Simulation summary

Task: estimate the r2SCAN+rVV10 result for Ca-Zr co-doped wurtzite AlN with 16.7% Ca and 16.7% Zr on the cation sites ((0001) film at -2% biaxial strain, one quasi-random Al32Ca8Zr8N48 cell, single domain) (remark: not checked against measurements).
Answer: stiffness coefficient C11 277 GPa, stiffness coefficient C12 139 GPa, stiffness coefficient C13 124 GPa, stiffness coefficient C33 260 GPa and stiffness coefficient C44 66 GPa

Task: estimate the optB88-vdW//rev-vdW-DF2 result for formation of cyclo[CCCCHCHCH]* and H* from cyclo[CCCHCHCHCH]* on the Ir(211) facet (remark: the same calculation in rev-vdW-DF2 missed its lab check).
Answer: reaction barrier measured from the adsorbed reactant 1.09 eV

Task: estimate the HSE06 on r2SCAN geometries result for a Ga atom (bonded to 4 O; 3.82 Å from the defect) at an O vacancy (charge +2; the missing O was bonded to 2 Ga and 1 Zn; nearest metals Zn at 1.9 Å, Ga at 2.1 Å, Ga at 2.7 Å, In at 3.6 Å and Ga at 3.8 Å) in amorphous InGaZnO₄ (remark: such values missed their lab check; a learned potential made the glass; includes a lasting rearrangement of the glass).
Answer: nuclear quadrupole coupling constant C_Q of ⁷¹Ga -15.1 MHz

Task: estimate the r2SCAN+rVV10 result for the reaction [C2H5O]* + MoO2Cl2 → Cl* + [C2H5O]MoO2Cl at a full inhibitor layer of ethanol (bound by EtOH → C2H5O* + ½ H2; 5.7 per nm²) on bare Ru(0001) (1.57 nm² cell) (remark: not checked against measurements).
Answer: reaction energy before product desorption, relative to the separated reactants -1.22 eV and reaction energy between isolated reactants and isolated products -0.09 eV

Q: What does GGA-PBEsol give for Al/Al(110), single adatom (remark: the same calculation in r2SCAN+rVV10 missed its lab check on metal adatoms)?
A: The adatom binding energy relative to the free atom (negative = bound) is -3.800 eV.

Task: estimate the detailed balance with unit sticking on optB88-vdW//rev-vdW-DF2 result for Al(CH3)2I adsorbed on Al-terminated Al3Ti(110) (remark: the same calculation in rev-vdW-DF2 missed its lab check on binding energies; an adsorbate has partly split; some starts fell apart, so it may be short-lived).
Answer: base-10 logarithm of the desorption rate constant in s⁻¹ at 200 °C 4.6, base-10 logarithm of the desorption rate constant in s⁻¹ at 300 °C 6.8 and base-10 logarithm of the desorption rate constant in s⁻¹ at 400 °C 8.4

Task: estimate the r2SCAN with HSE06 band edges result for Cu at the B position in zinc blende boron nitride (remark: less sure for a partly filled d or f shell; the host's gap may be too narrow; this method missed its lab check).
Answer: (+1/0) thermodynamic transition level above the valence band edge 1.16 eV, donor ionization energy (+1/0) 4.63 eV, acceptor ionization energy (0/−1) 2.33 eV, (0/−1) thermodynamic transition level below the conduction band edge 3.46 eV, (−1/−2) thermodynamic transition level above the valence band edge 3.84 eV and (−1/−2) thermodynamic transition level below the conduction band edge 1.95 eV

Q: What does BEEF-vdW on rescaled rev-vdW-DF2 geometries give for substitutional P at the Si site 1.4 Å below the Si-terminated (011) surface of MnP-type RhSi (axes b < a < c) (remark: the same calculation in rev-vdW-DF2 missed its lab check on pure metals)?
A: The E_form(P_Si) with respect to PH₃(g) − 3/2 H₂(g) and solid Si is -0.16 eV and the ΔE_seg (this site minus the equivalent site at 4.2 Å depth) is -0.17 eV.

Task: estimate the r²SCAN result for Al_Pt-V_Pt pair in PtAl₂ in Fm3̄m (remark: not checked against measurements; a lower path may exist).
Answer: migration activation volume -0.7 Å3, ν_0 (Vineyard) 16 THz and imaginary mode frequency at the transition state (absolute value) 1.1 THz

Q: What does scalar-relativistic MP2 give for a free pair of neutral helium and zirconium atoms (lowest electronic state found, relative to the separate atoms) (remark: not checked against measurements)?
A: The pair interaction energy at an interatomic distance of 0.07 Å is 9537.2 eV, the pair interaction energy at an interatomic distance of 0.1 Å is 5579.8 eV, the pair interaction energy at an interatomic distance of 0.125 Å is 3870.1 eV, the pair interaction energy at an interatomic distance of 0.15 Å is 2805.3 eV, the pair interaction energy at an interatomic distance of 0.2 Å is 1626.4 eV and the pair interaction energy at an interatomic distance of 0.25 Å is 1047.2 eV.

Q: What does ωB97X-D3(BJ) give for the gas-phase abstraction NbBr5 + SiH3 → NbBr4 + SiH3Br?
A: The ΔS_rxn at 298 K and 1 bar is 16.7 J/(mol K) and the reaction zero-point energy change ΔE_ZPE is 9.2 kJ/mol.

Task: estimate the ωB97M-V//PBE0-D3(BJ) result for the gas-phase reaction InCl2(NHMe) → InCl2 + NHMe (remark: not checked against measurements).
Answer: ΔH_diss(298 K) of the bond 256.5 kJ/mol, free energy change ΔG for the reaction at 298 K, 1 bar 206 kJ/mol, free energy change ΔG for the reaction at 500 K, 1 bar 170 kJ/mol and free energy change ΔG for the reaction at 700 K, 1 bar 135 kJ/mol